[r2SCAN] (1 0 0)-oriented Li2Sr3 surface (P4_2/mnm), top layer a half layer of Sr, then 2 Li: work function = 2.65 eV
[r2SCAN] Ti5CN4 (Immm), (011) surface, ending in Ti over C and, on the other side, ending in N over Ti, N, Ti, N, Ti and N: mean surface energy = 2.24 J/m², mean tensile surface stress averaged over directions = 1.8 N/m
[DD-RSH-CAM] Ba5P2O2 (Ima2), P vacancy (remark: further charges may be stable): transition level above valence band (+3/+2) = 0.28 eV, transition level below conduction band (+3/+2) = 1.91 eV, transition level above valence band (+2/+1) = 1.11 eV, transition level below conduction band (+2/+1) = 1.08 eV, transition level above valence band (+1/0) = 1.81 eV, transition level below conduction band (+1/0) = 0.38 eV
[HSE06] (11-20)-oriented B3InO9Sr3 surface (R-3), top layer SrO, then Sr, from the bulk band edges: electron affinity = -0.45 eV
[r2SCAN] Ca3AuN (Pm-3m), (100) surface, ending in Ca2N over CaAu and, on the other side, ending in CaAu over Ca2N: mean surface energy = 0.69 J/m², mean tensile surface stress averaged over directions = 0.9 N/m
[r²SCAN+rVV10] bismuth-II, Si at infinite dilution (remark: it replaces Bi): heat of solution from its element = 1.07 eV, change of volume = -2.4 Å³ per solute atom
[r2SCAN] (0 1 1)-oriented B4Mn2Mo surface (Immm), top layer a half layer of Mo, then Mn: tensile surface stress averaged over directions = 0.8 N/m
[HSE06] klebelsbergite (H2O10SSb4), substitutional N impurity at the O site (N_O), Wyckoff position 4a (0.12, 0.49, 0.59): transition level above valence band (+1/0) = 0.59 eV, transition level below conduction band (+1/0) = 4.06 eV, transition level above valence band (0/-1) = 0.84 eV, transition level below conduction band (0/-1) = 3.81 eV